Simulation summary

transition-state theory on optB88-vdW//r2SCAN+rVV10 run on methyl-functionalized amorphous SiO₂ (model of SiOCH) with 2.8 Si-CH₃/nm² and 1.4 OH/nm², reaction O-H* + PCl3 → O-PCl2* + HCl, 1.45 nm² slab cell, gas phase at 10 Pa (remark: r2SCAN+rVV10 missed its lab check on sticking probabilities; one patch of a glass that a learned potential made; the slab may have a lower form) finished: common logarithm of the net per-site reaction rate in s⁻¹ at 150 °C, competition from other reactions ignored = -9.3, common logarithm of the net per-site reaction rate in s⁻¹ at 250 °C, competition from other reactions ignored = -7.7, common logarithm of the net per-site reaction rate in s⁻¹ at 350 °C, competition from other reactions ignored = -6.5, common logarithm of the net per-site reaction rate in s⁻¹ at 450 °C, competition from other reactions ignored = -5.6